Crystal & Case & Functional & Remark & ⁶⁷Zn NMR quadrupolar coupling parameter C_Q [MHz] & Quadrupolar asymmetry \\
\hline
amorphous InGaZnO4 & Zn atom (bonded to 5 O at 1.96 to 2.31 Å), defect-free, quenched sample 1 & r2SCAN & such values missed their lab check; a learned potential made the glass & -22.7 & 0.28 \\